thermal NiCp(NO)/NH3/H2 ALD of Ni on Ni(111), doses: 10 Pa for 2 s then 100 Pa for 10 s then 100 Pa for 10 s, with 5 s purges; a mean-field microkinetic model on optB88-vdW//rev-vdW-DF2 (worse than guessing on published processes) (remark: this model missed its lab check; the model has no sink for the precursor's carbon, so any that stays limits growth; self-limited growth); net Ni growth per cycle (300 °C): 3.3 atoms/nm²; net Ni growth per cycle (400 °C): 4.0 atoms/nm²
thermal ALD of NiSi on Ni/Si-terminated NiSi(010) (axes b < a < c) from NiCp(NO), then Si2Cl6, then H2, doses: 10 Pa for 2 s then 100 Pa for 10 s then 100 Pa for 10 s, with 5 s purges; a mean-field microkinetic model on rev-vdW-DF2 (worse than guessing on published processes) (remark: this model missed its lab check; growth from the precursor alone may be false; the model has no sink for the precursor's carbon, so any that stays limits growth; saturation is unsure, as dense layers rebuild the surface; self-limited growth, with solid SiO2 favoured); net Ni growth per cycle (400 °C): 0.60 atoms/nm²; net Si growth per cycle (400 °C): 0.54 atoms/nm²